DFT results

According to DFT-r2SCAN, the recoil ejection of TiO from the surface of TiN(100), N→O substituted (11.2 nm⁻²), from the bare surface (kick along the outward normal to the group TiO as a whole with ligands that it shared with its neighbours, which has 4 Ti-O and 3 O-Ti bonds to the surface and whose Ti lies 0.88 Å below the highest atom, 0.71 nm² cell at 0 K) has an avg. Bader charge (bonded Ti neighbors, pre-kick) of 1.47 e.